DFT results

Calculations on SiH<sub>3</sub>Cl on Si-terminated tetragonal MoSi<sub>2</sub>(112) with 1.8 C<sub>6</sub>H<sub>6</sub> nm⁻² preadsorbed (slab cell with a surface area of 1.65 nm²) with RPBE//rev-vdW-DF2 (remark: the same calculation in rev-vdW-DF2 missed its lab check on clean surfaces) yield an adsorption energy, with more negative values meaning stronger binding of 0.20 eV.
Calculations on SiH2(NHtBu)2 adsorbed on hydroxylated rutile SnO2(110), with 4.7 terminal OH and 4.7 bridging OH per nm² (adsorbed as the whole molecule, 0.58 per square nanometre) with ωB97M-V//r²SCAN+rVV10 (remark: not checked against measurements; depends on the slab's thickness; at best metastable, as a reacted form is lower in r2SCAN+rVV10) yield an E<sub>ad</sub> (negative values indicate attraction to the surface) of -0.93 eV.
Calculations on Al(N(CH3)2)3 adsorbed on Al-terminated RuAl(100) precovered with 22.3 Ru per nm² (slab cell with a surface area of 1.61 nm²) with r²SCAN+rVV10//rev-vdW-DF2 (remark: the same calculation in rev-vdW-DF2 missed its lab check on clean surfaces; the program warned about an electronic state; the search may have missed a lower arrangement of the layer) yield an adsorption energy, with more negative values meaning stronger binding of -4.84 eV and a change in E<sub>ads</sub> with respect to the pristine surface (positive = less strongly bound) of -1.73 eV.
Calculations on Al(CH3CH(CH2)CH3)3 adsorbed on Al/Sc-terminated Al3Sc(111) precovered with 2.5 CH3CH(CH2)CH3 per nm² (slab cell with a surface area of 2.03 nm²) with RPBE//rev-vdW-DF2 (remark: the same calculation in rev-vdW-DF2 missed its lab check on clean surfaces) yield an adsorption energy, with more negative values meaning stronger binding of 2.14 eV and a change in E<sub>ads</sub> with respect to the pristine surface (positive = less strongly bound) of 1.77 eV.
With vdW-DF2, we obtain for SiH<sub>2</sub>Cl<sub>2</sub> on the bare IrO<sub>2</sub>(110) surface (adsorbed as the whole molecule, 0.83 per square nanometre) (remark: the same calculation in r2SCAN+rVV10 missed its lab check; the thin slab distorts; at best metastable, as a reacted form is lower in r2SCAN+rVV10) an E<sub>ad</sub> (negative values indicate attraction to the surface) of -1.34 eV.
Calculations on atomic F on Ir(100) with rev-vdW-DF2 (remark: this method missed its lab check) yield an adsorption energy, with more negative values meaning stronger binding of -3.89 eV and a formation energy referenced to gas-phase HF and H<sub>2</sub> of 0.00 eV.
Calculations on (CH3)2NNH2/Rh(111) with 1.9 acac nm⁻² preadsorbed (1.57 nm² cell, acac: acetylacetonate) with rev-vdW-DF2 (remark: this method missed its lab check on clean surfaces) yield an adsorption energy, with more negative values meaning stronger binding of -1.78 eV.
Calculations on Al(C2H5)3 adsorbed on Al-terminated γ-TiAl(110) precovered with 8.8 CH3 per nm² (1.37 nm² cell) with rev-vdW-DF2 (remark: this method missed its lab check on clean surfaces; the surface itself rearranges; the layer has a lower arrangement that the search missed; the search may have missed a lower arrangement of the layer; may include a further rebuilding of the surface; the layer is metastable) yield an adsorption energy, with more negative values meaning stronger binding of -0.86 eV.
Calculations on OH adsorbed on hydroxylated wurtzite ZnO(0001), with 5.6 bridging OH per nm² (adsorbed as the whole molecule, 0.92 per square nanometre) with RPBE-D3//r²SCAN+rVV10 (remark: not checked against measurements; a self-trapped state could be lower; the gap nearly closes, so it's sensitive to the cell and method; the slab has an unscreened polarization field; a bond of the surface opens) yield an E<sub>ad</sub> (negative values indicate attraction to the surface) of -1.77 eV.
Calculations on SiH<sub>2</sub>I<sub>2</sub> adsorbed on Si-terminated Mo<sub>3</sub>Si(110) precovered with 5.9 I per nm² (slab cell with a surface area of 1.35 nm²) with RPBE//rev-vdW-DF2 (remark: the same calculation in rev-vdW-DF2 missed its lab check on clean surfaces) yield an adsorption energy, with more negative values meaning stronger binding of 0.21 eV.
Calculations on Co(acac)3 adsorbed on Co/Si-terminated CoSi(100) precovered with 1.3 acac per nm² (1.56 nm² cell, acac: acetylacetonate) with optB88-vdW//rev-vdW-DF2 (remark: the same calculation in rev-vdW-DF2 missed its lab check on clean surfaces) yield an adsorption energy, with more negative values meaning stronger binding of -1.20 eV.
With HSE06-D3//r²SCAN+rVV10, we obtain for hexafluorobutadiene adsorbed on Si0.5Ge0.5(100), with OH on each dimer's Si and H on its Ge, on alternate sides of the row (coverage 0.82 per nm², intact) (remark: not checked against measurements; one random arrangement of the alloy; at best metastable, as a reacted form is lower in r2SCAN+rVV10) an E<sub>ad</sub> (negative values indicate attraction to the surface) of -0.42 eV.
With rev-vdW-DF2//r²SCAN+rVV10, we obtain for atomic N adsorbed on bare InAs(110) (coverage 0.64 per nm²) (remark: the same calculation in r2SCAN+rVV10 missed its lab check; a bond of the surface opens) an E<sub>ad</sub> (negative values indicate attraction to the surface) of -3.16 eV and an adsorption energy with respect to 1/2 N<sub>2</sub>(g) of 2.00 eV.
With r²SCAN+rVV10, we obtain for ZrCl<sub>4</sub> on the α-cristobalite SiO<sub>2</sub>(101) facet with 4.9 Cl atoms per nm² (adsorbed as the whole molecule, 0.61 per square nanometre) (remark: not checked against measurements) an E<sub>ad</sub> (negative values indicate attraction to the surface) of -0.39 eV.
Calculations on Si<sub>2</sub>Cl<sub>6</sub> on the bare GaN(10-10) surface (adsorbed as the whole molecule, 1.01 per square nanometre) with HSE06-D3//r²SCAN+rVV10 (remark: not checked against measurements; partly dissociated, with a bond stretched by over 18%; at best metastable, as a reacted form is lower in r2SCAN+rVV10) yield an E<sub>ad</sub> (negative values indicate attraction to the surface) of -2.90 eV.
With RPBE-D3//r²SCAN+rVV10, we obtain for EtSH adsorbed on a free monolayer of MoSe2 (adsorbed as the whole molecule, 0.66 per square nanometre) (remark: not checked against measurements) an E<sub>ad</sub> (negative values indicate attraction to the surface) of -0.39 eV.